crystal & space group & case & functional & remark & result \\
\hline
BaSrZr₂O₆ & No. 65 & - & SevenNet-l3i5+D3(BJ) (machine-learned potential) & - & ΔE_f -3.30 eV atom⁻¹ \\
TiSn₂S₅Se & No. 156 & uniaxial strain ε = +0.75% along [0001] & HSEsol & doubtful: the step to a band edge, which was taken from another method's bands, may not hold here & theoretical E_g 0.66 eV \\
LiAgCO3 & P21/c & P21 order with 83% unlike pairs & PBEsol & - & cell volume per atom 11.8 A^3/atom \\
MgCdZnO₃ & No. 156 & - & r²SCAN & - & electron band mass 0.23 m_e \\